| crystal | symmetry | system | method | energy of formation [eV per atom] | measured |
|---|---|---|---|---|---|
| TlThF5 | #14 | - | r2SCAN | -3.77 | - |
| LiZr36 | P-3m1 | no spin | r2SCAN | 0.08 | - |
| Mn2Ga3 | #139 | - | r2SCAN | -0.12 | - |
| GaTi3N2 | #194 | - | PBEsol | -1.53 | - |
| KAg | #166 | - | rev-vdW-DF2 | 0.03 | - |
| In7SnV8O28 | #5 | - | r2SCAN+U | -2.18 | - |
| Sr2Y2Hf2O9 | #165 | - | HSE06 | -3.38 | - |
| Ba24RhSn7O40 | I-4 | - | r2SCAN | -2.50 | - |
| Sc23TcSe24S24 | #1 | - | r2SCAN | -1.63 | - |
| ordered AlSb0.5P0.5 | #122 | - | HSE06+D3 | -0.40 | - |
| In2Ti2O7 | #12 | - | r2SCAN | -2.63 | - |
| MgZnGe | #129 | - | r2SCAN | -0.12 | - |
| Heusler MgNi2In | #225 | - | revTPSS | -0.18 | - |
| Ca10AlTi8NbSi10O50 | #2 | - | r2SCAN | -3.30 | - |
| AsTeS2 | #1 | - | vdW-DF-cx | -0.01 | - |
| Ba3Al2Sn2 | #71 | - | r2SCAN | -0.64 | - |
| Sc2BiO | #129 | - | r2SCAN+rVV10 | -1.67 | - |
| ZrTi4N | #15 | - | PBEsol | -0.68 | - |
| Sr16Ni15RuO48 | #1 | - | r2SCAN+U | -1.88 | - |
| Fe4Zn5 | #139 | - | r2SCAN | -0.01 | - |
| Ni13Ga9 | #12 | - | r2SCAN | -0.37 | - |
| DyPd2P2 | #139 | - | r2SCAN | -1.03 | - |
| Sr8Sb5I | #82 | - | r2SCAN+rVV10 | -1.38 | - |
| Mg2HgSe3 | #115 | - | r2SCAN+rVV10 | -1.04 | - |
| Nb3Ge2 | #127 | - | r2SCAN+rVV10 | -0.52 | - |
| Ta24W7Co | #69 | - | r2SCAN | -0.05 | - |
| NbMo2O8 | P-3m1 | - | r2SCAN | -2.29 | - |
| half-Heusler LiMgBi | F-43m | - | r2SCAN+rVV10 | -0.53 | - |
| zinc-blende ZnSe | #216 | - | r2SCAN | -0.85 | formation enthalpy -163 kJ/mol, or -0.846 eV/atom |
| ordered Hf0.25Ti0.75O2 | #2 | - | r2SCAN | -3.40 | - |
| Si64C | #35 | no spin | r2SCAN | 0.06 | - |
| beta-pyrochlore CsOs2O6 | - | - | r2SCAN+rVV10 | -1.40 | - |